Simulation summary

r²SCAN run on LiPbNpO5 (No. 15) finished: energy above hull = 77 meV/atom, cohesive energy = 5.13 eV/atom, density = 7.17 g/cm³, formation energy with spin-orbit coupling = -2.263 eV/atom